Computed values

Q: What does r²SCAN give for MgZn6Se5Te2 (space group R3m, #160) ((0001)-plane biaxial strain: +0.8%)?
A: The cell parameter a is 4.154 angstrom, the length of lattice vector c is 70.74 angstrom, the mass density is 5.027 g/cm3, the mean nearest-neighbour distance is 2.502 angstrom, the shortest Te–neighbor distance in the first coordination shell is 2.590 angstrom and the longest Te–X distance (X = first-shell neighbor) is 2.688 angstrom.

Task: estimate the PBEsol result for V4W4Sn (space group Imm2, #44) (pressure: 2 GPa).
Answer: calculated electronic band gap 0.00 eV

Q: What does PBEsol give for CoGaAl2 (space group Cmcm, #63) ((010)-plane biaxial strain: -1%)?
A: The N(E) within ~0.2 eV of E_F is 0.363 states/eV per atom, the strain-induced change in total energy is 1.627 meV/atom and the mean in-plane normal stress in the tension-positive convention is -1.961 GPa.

Task: estimate the r²SCAN result for ordered In0.75Ga0.25Sb (space group I2_12_12_1, #24).
Answer: mass density 5.579 g/cm3, mean nearest-neighbour distance 2.756 angstrom, cell parameter a 6.448 angstrom, length of lattice vector b 6.460 angstrom and length of lattice vector c 25.76 angstrom

Task: estimate the LDA result for BiSbO4 (space group I41/amd) (on the lattice of BiVO4).
Answer: calculated lowest direct band-gap energy E_dir 2.345 eV

Q: What does r²SCAN give for HfFe4Zr (space group F-43m) (on the lattice of HfFe4Pd)?
A: The mean nearest-neighbour distance is 2.579 angstrom and the average of the 16 shortest interatomic distances from the Zr site is 2.894 angstrom.

Task: estimate the AM05 result for WTa2Co (space group R-3m, #166).
Answer: N(E) within ~0.2 eV of E_F 1.068 states/eV per atom and average Fermi velocity 3.050 10⁵ m/s

Q: What does r2SCAN+D3(BJ) give for ordered In0.5Al0.5P0.5As0.5 (space group P3m1, #156) (-3% axial strain in the [1-100] direction)?
A: The electron effective mass m* is 0.38 m_0.